When a Ti atom (bonded to 1 C at 2.12 Å, 1 Cl at 2.43 Å, 4 Al at 2.64 to 3.09 Å and 1 Hf at 3.24 Å; bonded to the added Cl; in the electrode's outer plane) at Cl on O's site (2.2 Å into the monoclinic HfO2(001) from the electrode's outer plane) in a stack of monoclinic HfO2(001) sandwiched between Ti3AlC(001) electrodes is calculated with LAK ΔSCF on r²SCAN geometries (remark: atoms' shifts narrowly missed their lab check; one small model of the interface; the stack's own moments are left out), the ΔE_B(Ti 2p) relative to the same atom in the defect-free system is -0.47 eV. We ran PBEsol ΔSCF on r²SCAN geometries on a Ti atom (bonded to 5 N at 2.03 to 2.16 Å and 1 O at 2.19 Å; bonded to the added O; 2.1 Å into the electrode from the electrode's outer plane) at O on N's site (4.3 Å into the electrode from the electrode's outer plane) in a stack of TiN(001)/amorphous ZrO2/TiN(001) with an excess of 5.2 O atoms nm⁻² (remark: atoms' shifts narrowly missed their lab check; one small model of the interface) and found that its ΔE_B(Ti 2p) relative to the same atom in the defect-free system is 0.10 eV, its initial-state contribution to the Ti 2p core-level shift relative to the same atom without the defect is 0.20 eV and its final-state component of the Ti 2p CLS vs. the same atom in the defect-free cell is -0.10 eV. When a vacancy of O next to interstitial H in tetragonal SrTiO3 (I4/mcm) (charge +1, on the O site with 2 Ti at 1.96 Å and 4 Sr at 2.67 to 2.85 Å, atom: Ti with 5 O at 1.85 to 1.97 Å and 1 H at 2.04 Å, 2.0 Å from the defect) is calculated with HSE06 ΔSCF on r²SCAN geometries (remark: such values missed their lab check, which had only other elements; the H fills the vacancy), the E_B(Ti 2p) − E_B(Ti 2p, perfect crystal) is -0.24 eV.